We ran transition-state theory on r2SCAN+rVV10 on one CH4 molecule in amorphous hydrogenated carbon (a-C:H) containing 36 at.% hydrogen (C96H54 model) (in the limiting constriction of one cell, whose centre lies 1.8 Å from the nearest atom of the undistorted network, shortest contact 1.66 Å for H···H) (remark: not checked against measurements; the glass is a bond-switching model; a lower path may be missing; uncertain by an order of magnitude or more; a real film may be far more permeable) and found that its log10 of the permeability in mol/(m s Pa) (that cell's, dilute gas, 25 °C) is -48.6, its log10 of the permeability in mol/(m s Pa) (that cell's, dilute gas, 200 °C) is -36.3 and its log10 of the permeability in mol/(m s Pa) (that cell's, dilute gas, 400 °C) is -30.0.
We ran transition-state theory on r2SCAN+rVV10 on one NO molecule in hydrogenated amorphous silicon carbide (SiC:H) with 42% H (modelled as Si40C44H60) (at one cell's bottleneck, centred 1.54 Å from the nearest atom of the undisturbed glass, closest contact O to H 1.98 Å) (remark: not checked against measurements; the glass is a bond-switching model; the search can miss sites where the gas takes an electron or reacts; for the intact gas, which may also react with the glass; uncertain by an order of magnitude or more; a real film may be far more permeable) and found that its log10 of the permeability in mol/(m s Pa) (that cell's, dilute gas, 25 °C) is -42.7, its log10 of the permeability in mol/(m s Pa) (that cell's, dilute gas, 200 °C) is -32.7 and its log10 of the permeability in mol/(m s Pa) (that cell's, dilute gas, 400 °C) is -27.6.
When one NH3 molecule in hydrogenated amorphous silicon nitride (SiN:H) with 20% H (modelled as Si44N62H26) is calculated with transition-state theory on r2SCAN+rVV10 (remark: not checked against measurements; the glass is a bond-switching model; for the intact gas, which may also react with the glass; uncertain by an order of magnitude or more; a real film may be far more permeable; in some cells a lower path may be missing), the log10 of the permeability in mol/(m s Pa) (dilute gas, 200 °C, median over 5 cells) is -36.0 and the log10 of the permeability in mol/(m s Pa) (dilute gas, 400 °C, median over 5 cells) is -30.2.
We ran transition-state theory on r2SCAN+rVV10 on one N2 molecule in hydrogenated amorphous silicon carbonitride (a-SiCN:H, 21 at.% H, Si46N32C26H28 cell) (at one supercell's bottleneck, with a closest N–H contact of 1.93 Å and its centre 1.21 Å from the nearest atom of the empty host) (remark: not checked against measurements; the glass is a bond-switching model; for the intact gas, which may also react with the glass; the gas only turns or shifts at the saddle; the gas is partly an ion, which semilocal DFT favours; uncertain by an order of magnitude or more; a real film may be far more permeable) and found that its log10 of the permeability in mol/(m s Pa) (that cell's, dilute gas, 25 °C) is -91.5, its log10 of the permeability in mol/(m s Pa) (that cell's, dilute gas, 200 °C) is -63.6 and its log10 of the permeability in mol/(m s Pa) (that cell's, dilute gas, 400 °C) is -49.4.